DFT results

We ran scalar-relativistic ωB97M-V on an isolated system of one neutral beryllium atom and one neutral chromium atom (spin-polarized (unrestricted), lowest state found) (remark: unlike r2SCAN's) and found that its net unpaired electron count at an internuclear distance of 0.45 Å is 2, its net unpaired electron count at an internuclear distance of 0.5 Å is 2, its net unpaired electron count at an internuclear distance of 0.6 Å is 2, its net unpaired electron count at an internuclear distance of 0.7 Å is 2, its net unpaired electron count at an internuclear distance of 0.8 Å is 2 and its net unpaired electron count at an internuclear distance of 0.9 Å is 2.